Compound & Space group & Theory & net magnetization [μ_B/atom] \\
\hline
AuLaSb$_2$ & P4/nmm & r2SCAN meta-GGA & 0.0 \\
Hf$_3$Ba$_4$O$_{10}$ & I4/mmm & HSE06 hybrid DFT & 0.0 \\
cadmium(II) oxide (CdO) & Fm$\bar{3}$m & HSE06 hybrid DFT & 0.0 \\
tristrontium aluminate (Sr$_3$Al$_2$O$_6$) & R$\bar{3}$ & HSE06 hybrid DFT & 0.0 \\
Nb$_3$Te$_2$ & I4/mmm & vdW-DF3-opt2 & 0.0 \\
α-PbO2-type germania & - & DFT (PBEsol) & 0.0 \\
PtPbSe & P2$_1$3 & r2SCAN meta-GGA & 0.0 \\
Ta4CN3 & Pm-3m & r2SCAN meta-GGA & 0.0 \\
InMg$_{16}$Ba$_2$ & R3m & r2SCAN meta-GGA & 0.0 \\
CdZnSeS & I212121 & r2SCAN meta-GGA & 0.0 \\
Cd2TiO4 & Fd-3m & r2SCAN meta-GGA & 0.0 \\
ordered MgGa$_2$SiAs$_{3.875}$P$_{0.125}$ & Cm & r2SCANh & 0.0 \\